Simulation summary

1. orthorhombic KTaTeO₆ (space group Imma): r2SCANh calculated electronic band gap 4.11 eV
2. NaLiBaZnAs2 (space group C2/m), no spin: GGA-PBE calculated electronic band gap 0.40 eV
3. Ba2BeF6 (space group C2/c): HSE calculated electronic band gap 9.38 eV
4. rhombohedral (CNCl)₃(CCl₄) (space group R3): r2SCAN+rVV10 calculated electronic band gap 4.89 eV
5. monoclinic aluminum chromium selenide (Al₂CrSe₄) (space group C2/m): HSE calculated electronic band gap 1.05 eV
6. tetragonal cesium iridium fluoride (CsIrF₄) (space group P4/mbm): HSE calculated electronic band gap 2.76 eV
7. rhombohedral MgBe₄CN₂ (space group R3̄m): HSE calculated electronic band gap 2.96 eV
8. orthorhombic cesium rubidium lithium iodide (CsRbLiI₃) (space group Cmcm): r²SCAN calculated electronic band gap 4.38 eV
9. orthorhombic bismuth orthotantalate (space group Cmc2₁): HSE calculated electronic band gap 3.97 eV; vs experiment: BiTaO4 (phase not stated): band gap = 2.7 eV
10. orthorhombic sodium gold antimonide (Na₂AuSb) (space group Cmcm): HSE calculated electronic band gap 0.67 eV
11. NaInSeS (space group R3m): r²SCAN calculated electronic band gap 1.69 eV
12. IrPSe (space group Pca21): evGW0 calculated electronic band gap 1.82 eV
13. monoclinic lithium metagermanate (space group C2/m): HSE calculated electronic band gap 6.42 eV; vs experiment: Li2GeO3 (phase not stated): optical gap = 6.0 eV (approximate value, photoluminescence)
14. Na(ClO4)He4 (space group F-43m): PBE0 calculated electronic band gap 9.03 eV
15. Cs2TlPBr6 (space group Fm-3m): r²SCAN calculated electronic band gap 0.94 eV
16. tetragonal cesium potassium cadmium phosphide (Cs₂KCd₃P₃) (space group P4/nmm): HSE calculated electronic band gap 1.19 eV